When NbW2Mo (Immm) is calculated with DFT (r2SCAN), the E$_{form}$ is -0.08 eV/atom.